Simulation summary

crystal & symmetry & case & theory & remark & defect formation energy [eV] \\
\hline
ordered TaWS3.5Te0.5 & No. 1 & neutral V_{Ta} center (6-fold site), 24-atom supercell, referenced to the pure elements & HSE06+D3(BJ) & doubtful: it includes the strain energy of another functional's geometry & 7.2 \\